First-principles data

scalar-relativistic r2SCAN gives an isolated pair of neutral Li and F atoms (lowest electronic state found, spin-unrestricted) a net number of unpaired spins (0.4 Å apart) of 0.00, a net number of unpaired spins (0.45 Å apart) of 0.00, a net number of unpaired spins (0.5 Å apart) of 0.00, a net number of unpaired spins (0.6 Å apart) of 0.00, a net number of unpaired spins (0.7 Å apart) of 0.00 and a net number of unpaired spins (0.8 Å apart) of 0.00.
harmonic transition-state theory on r2SCAN+rVV10//rev-vdW-DF2 gives H loss from SiH₃N(C(CH₃)(NCH₃))(CH₃)* to give SiH₂N(C(CH₃)(NCH₃))(CH₃)* + H* on the Ir(111) facet (remark: the same calculation in rev-vdW-DF2 missed its lab check on barriers; it probably has a faster way to split; no saddle, as the path falls straight to the products; a reactant or product has no intact minimum; further bonds break past the saddle) a log10 of the backward rate constant in s⁻¹ (300 °C, per site at unit coverages) of 13.1.
rev-vdW-DF2 gives one Mg atom replacing one Si atom 1.9 Å under the Si-terminated (10-12) face of TaSi₂ (remark: this method missed its lab check on pure metals) a substitution energy (Mg taken from solid Mg, Si returned to solid Si) of 1.96 eV and a segregation energy (from the like site 4.2 Å deep, negative if this site is favored) of 0.45 eV.
DFT-r2SCAN gives interstitial H at the antiphase boundary on (110) in GaSb in F-43m, No. 216 (in the q = +1 charge state) (remark: not checked against measurements) a segregation energy (on the lowest site in the fault, negative if bound) of -0.666 eV.
transition-state theory on HSE06-D3(BJ)//r2SCAN+rVV10 gives the reaction [C6H4N3]* + Ru(tmm)(CO)3 → [C6H4N3]Ru(tmm)(CO)2* + CO (Ru(tmm)(CO)3 = tricarbonyl(trimethylenemethane)ruthenium) at a full inhibitor layer of benzotriazole (bound by benzotriazole + NH2* → C6H4N3* + NH3; 3.4 per nm²) on amorphous Si₃N₄ with 4.3 NH₂ and 4.3 NH per 100 Å² of surface (supercell area 1.16 nm², p_gas = 10 Pa) (remark: not checked against measurements; from a constrained structure, not a true saddle; its edge-sharing tetrahedra may be unusually reactive; one patch of a glass that a learned potential made; the slab has a lower form; with estimated vibrations) a log10 of the rate constant of the reaction from the adsorbed state in s⁻¹ (250 °C) of -27.8.
rev-vdW-DF2 predicts that a complex of substitutional Sn_B and a neighboring H adatom in an isolated h-BN monolayer (remark: depends on the cell's size; not checked against measurements) has a formation energy when neutral (from α-Sn, H2 gas and α-B) of 4.02 eV.
scalar-relativistic r2SCAN predicts that an isolated pair of neutral As and Xe atoms (lowest electronic state found) has a highest occupied orbital energy (1.3 Å apart) of -3.45 eV, a highest occupied orbital energy (1.4 Å apart) of -3.53 eV, a highest occupied orbital energy (1.5 Å apart) of -3.60 eV, a highest occupied orbital energy (1.6 Å apart) of -3.67 eV, a highest occupied orbital energy (1.8 Å apart) of -3.78 eV and a highest occupied orbital energy (2 Å apart) of -3.88 eV.
r2SCAN ΔSCF predicts that an O atom (neighbours Ga at 1.79 Å (which has 4 O), In at 2.13 Å (5 O), In at 2.17 Å (4 O); 2.68 Å from the defect) at an O vacancy (charge 0; the missing O was bonded to 1 In, 2 Ga and 1 Zn; nearest metals Ga at 1.5 Å, In at 1.9 Å, Zn at 2.0 Å, Ga at 2.4 Å and In at 3.2 Å) in amorphous In-Ga-Zn oxide (In:Ga:Zn = 2:1:3) (remark: not checked against measurements; a learned potential made the glass) has a core-level O 1s binding-energy shift (relative to its element's mean in the defect-free film) of -0.34 eV.